DFT results

crystal  symmetry  case  theory  remark  result
AuCuSn2(11-20) surface  #164  slab thickness = 4.3 Å  GGA-PBE  -  DOS within ~0.2 eV of EF 0.601 states/eV per atom
Pt3Te2  #139  ultrathin sheet, layer count 4  PBE+D3(BJ)  doubtful  DOS within ~0.2 eV of EF 0.437 states/eV per atom
B2 nickel monoaluminide(110) surface  -  slab thickness = 6.1 Å  revPBE  -  DOS within ~0.2 eV of EF 0.554 states/eV per atom
ordered Hf0.5Zr0.5N(11-20) surface  #187  slab thickness = 4.8 Å  r²SCAN  -  DOS within ~0.2 eV of EF 0.634 states/eV per atom
SnPb2Ge3  I-4m2  (100) surface, 6.7 Å film  DFT-LDA  -  DOS within ~0.2 eV of EF 0.392 states/eV per atom
AlRu  -  (110) film, about 8 Å thick, with Ga for the outermost Al  DFT-LDA  -  DOS within ~0.2 eV of EF 0.934 states/eV per atom
VSSe  #156  ultrathin sheet, layer count 3  SCAN  -  DOS within ~0.2 eV of EF 0.736 states/eV per atom
B2 MgY  #221  -  GGA-PBEsol  -  DOS within ~0.2 eV of EF 1.260 states/eV per atom; Fermi-surface average of vF 3.014 10⁵ m/s
WPI  #186  ultrathin sheet, layer count 3  r²SCAN+rVV10  -  DOS within ~0.2 eV of EF 0.378 states/eV per atom
copper(II) oxide(101) surface  #131  slab thickness = 10.2 Å  DFT-LDA  -  DOS within ~0.2 eV of EF 0.630 states/eV per atom
TiReSi(10-10) surface  #189  slab thickness = 7.9 Å  GGA-PBE  -  DOS within ~0.2 eV of EF 0.803 states/eV per atom
L10 NiFe(101) surface  -  slab thickness = 12.3 Å  GGA-PBE  -  DOS within ~0.2 eV of EF 0.813 states/eV per atom; electron spin polarization in an energy window around EF -57.34 %; largest on-site spin moment 2.813 Bohr magnetons